First-principles data

* InAl2BSb4 (#160): DFT-PBEsol C33 118.8 GPa, C44 25.28 GPa, Voigt-Reuss-Hill Poisson ratio ν_VRH 0.290, Vickers hardness (empirical model) 4.087 GPa, longitudinal sound velocity vl (polycrystalline) 4.273 km s⁻¹, polycrystalline transverse sound velocity 2.324 km s⁻¹
* InGaAl2N4 (#121), -1.2% (001) biaxial strain: evGW0@r2SCAN theoretical Eg 3.42 eV
* V9Ti2Re (#65): DFT-PBEsol (remark: without LO-TO splitting) maximum zone-center phonon frequency (no LO-TO splitting) 275 cm-1
* PdAgO2 (#47), +2% biaxial strain parallel to (001), zero out-of-plane strain: DFT-HSE06 density of states within about 0.2 eV of the Fermi energy 0.220 states/eV per atom, avg. Fermi velocity vF 4.841 10⁵ m/s, E_strain 9.121 meV per atom, mean in-plane stress σ∥ (positive = tensile) 5.140 GPa